Computed values

When a neutral vacancy on the Sb sublattice (V_Sb) in ordered InSb0.75As0.25 in P-43m (32-atom cell, from the pure elements) is calculated with LDA (remark: doubtful: it includes the strain energy of another functional's geometry), the defect formation energy is 2.97 eV.